| Formula | Symmetry | System | Functional | WF [eV] |
|---|---|---|---|---|
| CrGeO4 | I41md | (110) surface, 6.6 Å film | BEEF-vdW | 6.94 |